{"formula": "hcp Cd", "sg": "No. 194", "case": "after r2SCAN structural relaxation", "xc": "r2SCAN+SOC + Boltzmann transport with a constant mean free path", "remark": "the same calculation in r2SCAN missed its lab check; the mean Hall coefficient's sign depends on the scattering that is assumed", "weak-field ordinary Hall coefficient at 295 K with the magnetic field along the a axis [×10⁻¹⁰ m³/C]": -0.106, "weak-field ordinary Hall constant at 295 K for a c-axis field (positive if hole-like) [×10⁻¹⁰ m³/C]": 4.69, "ordinary Hall effect (OHE) coefficient averaged over orientations at 295 K (weak field, negative for electrons) [×10⁻¹⁰ m³/C]": 1.49}
{"formula": "Sc2AlSi2", "sg": "P4/mbm", "case": "r2SCAN structure", "xc": "HSE06 + Boltzmann transport with a constant relaxation time", "remark": "the same calculation in r2SCAN missed its lab check on Hall coefficients for a constant mean free path", "weak-field ordinary Hall coefficient at 295 K with the magnetic field along the a axis [×10⁻¹⁰ m³/C]": 4.87, "weak-field ordinary Hall constant at 295 K for a c-axis field (positive if hole-like) [×10⁻¹⁰ m³/C]": -6.25, "ordinary Hall effect (OHE) coefficient averaged over orientations at 295 K (weak field, negative for electrons) [×10⁻¹⁰ m³/C]": 1.16}
{"formula": "Cr3Si-type Nb3Pt", "case": "after r2SCAN structural relaxation", "xc": "r2SCAN + Boltzmann transport with a constant relaxation time", "remark": "this method missed its lab check on Hall coefficients for a constant mean free path; the lattice has imaginary phonons at 295 K in one or more functionals; the mean Hall coefficient's sign depends on the scattering that is assumed", "ordinary Hall coefficient for ω_cτ ≪ 1 at 295 K (R_H < 0 for electrons) [×10⁻¹⁰ m³/C]": 3.35}
{"formula": "Au2Lu", "sg": "No. 139", "case": "after r2SCAN structural relaxation", "xc": "PBEsol + Boltzmann transport with a constant relaxation time", "remark": "the same calculation in r2SCAN missed its lab check on Hall coefficients for a constant mean free path", "weak-field ordinary Hall coefficient at 295 K with the magnetic field along the a axis [×10⁻¹⁰ m³/C]": -3.60, "weak-field ordinary Hall constant at 295 K for a c-axis field (positive if hole-like) [×10⁻¹⁰ m³/C]": 0.992, "ordinary Hall effect (OHE) coefficient averaged over orientations at 295 K (weak field, negative for electrons) [×10⁻¹⁰ m³/C]": -2.07}
{"formula": "YRh4B4", "sg": "P42/nmc", "case": "r2SCAN structure", "xc": "LAK + Boltzmann transport with a constant relaxation time", "remark": "the same calculation in r2SCAN missed its lab check on Hall coefficients for a constant mean free path", "weak-field ordinary Hall coefficient at 295 K with the magnetic field along the a axis [×10⁻¹⁰ m³/C]": -0.670, "weak-field ordinary Hall constant at 295 K for a c-axis field (positive if hole-like) [×10⁻¹⁰ m³/C]": -2.91, "ordinary Hall effect (OHE) coefficient averaged over orientations at 295 K (weak field, negative for electrons) [×10⁻¹⁰ m³/C]": -1.42}
{"formula": "Ge7Re3", "sg": "No. 63", "case": "r2SCAN-relaxed structure, a < b < c", "xc": "LAK + Boltzmann transport with a constant mean free path", "remark": "the same calculation in r2SCAN missed its lab check; so anisotropic that a polycrystal's value can lie far from the mean", "weak-field ordinary Hall coefficient at 295 K with the magnetic field along the a axis [×10⁻¹⁰ m³/C]": -68.2, "ordinary low-field Hall coefficient R_H for B ∥ b at 295 K (negative for electrons) [×10⁻¹⁰ m³/C]": -6.82, "weak-field ordinary Hall constant at 295 K for a c-axis field (positive if hole-like) [×10⁻¹⁰ m³/C]": -3.26, "ordinary Hall effect (OHE) coefficient averaged over orientations at 295 K (weak field, negative for electrons) [×10⁻¹⁰ m³/C]": -26.1}
{"formula": "NiP2Zr2", "sg": "No. 194", "case": "after r2SCAN structural relaxation", "xc": "r2SCAN+SOC + Boltzmann transport with a constant mean free path", "remark": "the same calculation in r2SCAN missed its lab check", "weak-field ordinary Hall coefficient at 295 K with the magnetic field along the a axis [×10⁻¹⁰ m³/C]": -13.5, "weak-field ordinary Hall constant at 295 K for a c-axis field (positive if hole-like) [×10⁻¹⁰ m³/C]": -17.8, "ordinary Hall effect (OHE) coefficient averaged over orientations at 295 K (weak field, negative for electrons) [×10⁻¹⁰ m³/C]": -14.9}
{"formula": "Chevrel-phase Mo6S8Tl", "case": "after r2SCAN structural relaxation", "xc": "PBEsol + Boltzmann transport with a constant mean free path", "remark": "the same calculation in r2SCAN missed its lab check", "weak-field ordinary Hall coefficient at 295 K with the magnetic field along the a axis [×10⁻¹⁰ m³/C]": -3.45, "weak-field ordinary Hall constant at 295 K for a c-axis field (positive if hole-like) [×10⁻¹⁰ m³/C]": -3.85, "ordinary Hall effect (OHE) coefficient averaged over orientations at 295 K (weak field, negative for electrons) [×10⁻¹⁰ m³/C]": -3.58}